Computed values

crystal; space group; theory; cell parameter a [Å]; cell length b [Å]; c [Å]; lattice angle β [°]
BiVO2(SeO3)2; #14; HSEsol; 6.761; 7.068; 26.989; 90.35